DFT results

HSE06-D3(BJ)//r2SCAN+rVV10 run on Ge(111), with one H on each top Ge atom, etch step (*Ge)GeCl3 + HCl(g) → *GeH + GeCl4(g) (HCl breaking the last Ge-Ge back bond), 1.25 nm² cell (remark: r2SCAN+rVV10 missed its lab check on barriers) finished: reaction barrier measured from the adsorbed initial state = 2.39 eV, ΔETS vs. isolated reactants = 2.12 eV, activation energy of the reverse reaction starting from the adsorbed products = 1.78 eV, overall barrier height (greatest energy of any state above any preceding one, desorption steps included) = 2.39 eV
r2SCAN+rVV10 run on a-Si:H with 10 at.% H (H12Si108 model), reaction Si-Si + HCl → Si-Cl + H-Si of one molecule with one Si-Si bond, one Si–Si bond (2.33 Å) chosen for a low-lying TS, with 4 Si around the attacked atom and 4 Si around the leaving atom, whose other bonds lie at 89°, 111° and 134° to it (remark: barely checked against measurements; a learned potential made the glass; other bonds change too; probably about 0.2 eV too low, to judge by coupled cluster on molecules) finished: reaction barrier measured from the molecule's most stable state beside the bond = 0.60 eV
HSE06-D3(BJ)//r2SCAN+rVV10 run on SiO2(101) (α-cristobalite, 4.9 single silanols/nm²), reaction B-O-H* + Ti(OMe)4 → B-O-Ti(OMe)3* + MeOH (next cycle's ligand exchange; following O-H* + BCl3 → O-BCl2* + HCl and then O-BCl2* + H2O → O-BCl(OH)* + HCl and then O-BCl(OH)* + H2O → O-B(OH)2* + HCl; the grafted B is bonded to one O of the surface), 1.63 nm² supercell (remark: r2SCAN+rVV10 missed its lab check on barriers) finished: ΔE‡ relative to the adsorbed reactants = 0.59 eV, ΔETS (vs. separated reactants) = -0.59 eV, reverse barrier height measured from the adsorbed product state = 0.46 eV, overall kinetic barrier (largest E_later − E_earlier over all pairs of states, counting desorption) = 0.71 eV
RPBE//r2SCAN+rVV10 run on β-Si3N4(0001) with respective NH2 and NH surface densities of 6.0 and 6.0 nm⁻², reaction N-H* + Ga(NMe2)3 → N-Ga(NMe2)2* + HNMe2 (first ligand exchange), 1.50 nm² supercell (remark: r2SCAN+rVV10 missed its lab check on barriers) finished: ΔE‡ relative to the adsorbed reactants = 0.61 eV, ΔETS (vs. separated reactants) = 1.10 eV, reverse barrier height measured from the adsorbed product state = 1.01 eV, overall kinetic barrier (largest E_later − E_earlier over all pairs of states, counting desorption) = 1.10 eV
rev-vdW-DF2//r2SCAN+rVV10 run on 4H-SiC(0001) slab whose top-layer Si atoms are each capped with a single H, etch step (*C)2Si(OH)2 + H2O(g) + H2O(g) → (*C)Si(OH)3 + *CH + H2O(g) (H2O breaking the Si-C back bond, with a second H2O as the proton's relay; once the site has reacted with 1 H2O), 0.98 nm² surface cell (remark: r2SCAN+rVV10 missed its lab check on barriers; a higher saddle may lie on the way; on the hexagonally stacked one of this polytype's two terraces) finished: reaction barrier measured from the adsorbed initial state = 2.87 eV, ΔETS vs. isolated reactants = 1.90 eV, activation energy of the reverse reaction starting from the adsorbed products = 2.78 eV
ωB97M-V//r2SCAN+rVV10 run on surface-fluorinated α-Al2O3(0001), 15.3 F nm⁻², ligand transfer F* + Ga(NMe2)3 → NMe2* + GaF(NMe2)2, which hands NMe2 to a top Al atom (originally bonded to 3 O and 3 F), 1.37 nm² surface cell (remark: r2SCAN+rVV10 missed its lab check on barriers; a surface atom is also pulled from its site; no saddle was found; the product has a lower form) finished: reaction barrier with respect to the adsorbed reactant = 3.40 eV, overall barrier height with desorption, max(Ej − Ei) for state j after state i = 3.40 eV
ωB97M-V//r2SCAN+rVV10 run on a-InGaZnO4 surface, OH coverage 6.9 nm⁻², reaction O-BCl2* + H2O → O-BCl(OH)* + HCl (co-reactant's ligand exchange; following O-H* + BCl3 → O-BCl2* + HCl; the grafted B is bonded to one O and one OH of the surface), 1.16 nm² surface cell (remark: r2SCAN+rVV10 missed its lab check on barriers; one patch of a glass that a learned potential made; the barrier may be largely the molecule's release from another site; the saddle covers only part of the step; the saddle may be that of another motion; the starting surface has a lower form) finished: forward barrier, highest climb from a minimum to a saddle point = 0.65 eV, energy of the transition state above the separated reactants = -0.36 eV
r2SCAN+rVV10 run on hydroxylated m-ZrO2(-111) (4.5 bridging OH nm⁻²), reaction O-H* + Si2Cl6 → O-Si(SiCl3)Cl2* + HCl (first ligand exchange; SiCl3 = trichlorosilyl), 1.33 nm² supercell (remark: this method missed its lab check on barriers; a higher saddle may lie on the way; the saddle covers only part of the step) finished: ΔE‡ relative to the adsorbed reactants = 1.00 eV, ΔETS (vs. separated reactants) = -1.51 eV, overall kinetic barrier (largest E_later − E_earlier over all pairs of states, counting desorption) = 1.57 eV
RPBE//r2SCAN+rVV10 run on Si(100)-(2×1):H (one H per dimer atom), reaction Si-H* + PCl3 → Si-PCl2* + HCl (ligand exchange on a hydrogen-ended surface), 1.18 nm² supercell (remark: not checked against measurements; a lower path may exist) finished: ΔE‡ relative to the adsorbed reactants = 1.96 eV, ΔETS (vs. separated reactants) = 2.17 eV, reverse barrier height measured from the adsorbed product state = 1.49 eV, overall kinetic barrier (largest E_later − E_earlier over all pairs of states, counting desorption) = 2.17 eV
r2SCAN+rVV10 run on otherwise clean InP(111)A 2×2 surface, reaction H* + H* → H2(g) (recombinative desorption) at two bonded surface atoms (In-H and P-H), 1.80 nm² surface cell (remark: this method missed its lab check on barriers; a higher saddle may lie on the way) finished: activation barrier = 1.58 eV, reverse reaction barrier relative to the adsorbed product state = 1.51 eV
r2SCAN+rVV10 run on m-HfO2(-111) carrying 2.3 terminal OH/nm², 2.3 bridging OH/nm² and 2.3 H2O/nm², reaction O-H* + Zr(NMe2)4 → O-Zr(NMe2)3* + HNMe2 (first ligand exchange), 1.31 nm² surface cell (remark: this method missed its lab check on barriers; a barrierless path may exist; other bonds change too) finished: activation energy with respect to the adsorbed reactant = 0.01 eV, energy of the transition state above the separated reactants = -1.64 eV, reverse reaction barrier relative to the adsorbed product state = 0.23 eV
RPBE//r2SCAN+rVV10 run on a-HfOF2, ligand transfer F* + HCl → Cl* + HF, which hands Cl to a top Hf atom (originally bonded to 6 F), 1.39 nm² surface cell (remark: r2SCAN+rVV10 missed its lab check on barriers; one site of one small amorphous model; the barrier may be largely the molecule's release from another site) finished: reaction barrier with respect to the adsorbed reactant = 0.57 eV, ΔETS (relative to the separated reactants) = 0.51 eV, activation energy of the reverse reaction, measured from the adsorbed products = 0.11 eV, overall barrier height with desorption, max(Ej − Ei) for state j after state i = 0.57 eV
PBE0-D3(BJ) on r2SCAN+rVV10 geometries run on Al2SiO5 (amorphous), reaction Al-O + HCl → Al-Cl + H-O of one molecule with one Al-O bond, one representative scissile bond (1.81 Å), attacked Al centre bound to 4 O, leaving-group O bound to 1 Si and 2 Al at 112° and 122° to the scissile bond (remark: barely checked against measurements; a learned potential made the glass; other bonds change too; probably about 0.2 eV too low, to judge by coupled cluster on molecules; the search is unsure in glasses with a metal; includes the molecule's move from another atom, where it may react more easily) finished: reaction barrier measured from the molecule's most stable state beside the bond = 2.10 eV
rev-vdW-DF2//r2SCAN+rVV10 run on H-terminated Si0.5Ge0.5(100)-(2×1) with one H per dimer atom, reaction Si-H* + InMe3 → Si-InMe2* + CH4 (ligand exchange on a hydrogen-ended surface), 1.22 nm² surface cell (remark: not checked against measurements; one random arrangement of the alloy) finished: activation energy with respect to the adsorbed reactant = 1.01 eV, energy of the transition state above the separated reactants = 0.55 eV, reverse reaction barrier relative to the adsorbed product state = 1.90 eV, overall kinetic barrier for reaction and desorption (largest cumulative climb between any state and a later one) = 1.01 eV
RPBE//r2SCAN+rVV10 run on clean platinum (111) surface, reaction N2H4 → NH2* + NH2* (dissociative adsorption), 1.07 nm² surface cell (remark: r2SCAN+rVV10 missed its lab check on barriers; a structure isn't fully relaxed; its electronic state is in doubt) finished: activation energy with respect to the adsorbed reactant = 0.86 eV, energy of the transition state above the separated reactants = 0.12 eV, reverse activation barrier Ea(rev) = 0.36 eV
r2SCAN+rVV10 run on otherwise H-passivated Ge(001)-2×1 surface, reaction SiH3CH3(g) → SiH3* + CH3* (dissociative adsorption; SiH3 goes to the Sn atom and CH3 to the Ge atom) at neighbouring atoms of two dimers in one row (bare Ge and bare Sn), 2.56 nm² surface cell (remark: this method missed its lab check on barriers) finished: activation energy with respect to the adsorbed reactant = 1.34 eV, energy of the transition state above the separated reactants = 0.80 eV, reverse activation barrier Ea(rev) = 2.29 eV, overall activation energy, largest rise from any state to a later one = 1.34 eV
r2SCAN on r2SCAN+rVV10 geometries run on Al3O3N (amorphous), reaction Al-N + NH3 → Al-NH2 + H-N of one molecule with one Al-N bond, single site chosen for low TS energy, bond length: 2.04 Å, attacked Al coordination: 1 O + 3 N, leaving N coordination: 4 Al, angles to the bond at that N: 107°, 110°, 112° (remark: barely checked against measurements; a learned potential made the glass; other bonds change too; probably about 0.2 eV too low, to judge by coupled cluster on molecules; the search is unsure in glasses with a metal; includes the molecule's move from another atom, where it may react more easily; next to no barrier is left with zero-point energy) finished: reaction barrier measured from the molecule's most stable state beside the bond = 0.03 eV
rev-vdW-DF2//r2SCAN+rVV10 run on otherwise bare AlSb(110), reaction C2H5* → H* + C2H4(g) (β-hydride elimination; the group's β H atom goes to a surface Sb atom that is bonded to its site) at two bonded surface atoms (Al-C2H5 and bare Sb), 1.61 nm² surface cell (remark: not checked against measurements) finished: activation barrier = 1.80 eV, reverse reaction barrier relative to the adsorbed product state = 0.40 eV, overall kinetic barrier for reaction and desorption (largest cumulative climb between any state and a later one) = 1.93 eV
ωB97M-V//r2SCAN+rVV10 run on (100) surface of β-ZrF4, ligand transfer F* + SiHCl(CH3)2 → H* + SiFCl(CH3)2, which hands H to a top Zr atom (originally bonded to 6 F), 1.54 nm² surface cell (remark: r2SCAN+rVV10 missed its lab check on barriers; a lower path may exist) finished: reaction barrier with respect to the adsorbed reactant = 0.95 eV, ΔETS (relative to the separated reactants) = 0.28 eV, activation energy of the reverse reaction, measured from the adsorbed products = 0.49 eV, overall barrier height with desorption, max(Ej − Ei) for state j after state i = 1.62 eV
r2SCAN+rVV10 run on GaN(0001), with OH on three in four of the top Ga atoms and H2O on the rest, reaction O-H* + Si2Cl6 → O-Si(SiCl3)Cl2* + HCl (first ligand exchange; SiCl3 = trichlorosilyl), 1.05 nm² cell (remark: this method missed its lab check on barriers; a more strongly bound state lies off this path; other bonds change too; the polar slab has an unscreened field) finished: activation energy with respect to the adsorbed reactant = 0.70 eV
RPBE//r2SCAN+rVV10 run on clean copper (111) surface, reaction Br* + H* → HBr (ligand's removal by adsorbed hydrogen; following HBr → Br* + H*), 0.88 nm² surface cell (remark: not checked against measurements; no saddle was found) finished: activation barrier = 0.93 eV
rev-vdW-DF2//r2SCAN+rVV10 run on bare β-Mo2N(001), etch step *NH2 + *NH → *N + NH3(g) (NH3 forming from NH2 and a neighbouring NH; once the site has reacted with 3 HCl), 1.44 nm² cell (remark: not checked against measurements; its electronic state is in doubt; r2SCAN+rVV10's magnetism here may be an artefact; the initial surface may have a lower form; the surface is metastable, as it has a lower form) finished: activation barrier = 1.76 eV, activation energy of the reverse reaction, measured from the adsorbed products = 1.62 eV
r2SCAN+rVV10 run on bare In0.5Ga0.5As(110), etch step *GaBr2 + HBr(g) → *GaBr2-Br + H (on 1 As), where Br is shared with In (HBr splitting its H-Br bond; once the site has reacted with 2 HBr), 1.46 nm² cell (remark: not checked against measurements; the alloy is an ordered stand-in; the molecule first splits at other atoms) finished: energy barrier measured from an intermediate state = 1.06 eV, ΔETS vs. isolated reactants = -0.27 eV, reverse activation barrier measured from an intermediate state = 1.25 eV
rev-vdW-DF2//r2SCAN+rVV10 run on rutile-TiO2(110), adsorbate-free, reaction H2O → OH* + H* (dissociative adsorption), 1.15 nm² surface cell (remark: r2SCAN+rVV10 missed its lab check on barriers; sensitive to the slab's thickness) finished: activation energy with respect to the adsorbed reactant = 0.20 eV, energy of the transition state above the separated reactants = -0.77 eV, reverse activation barrier Ea(rev) = 0.28 eV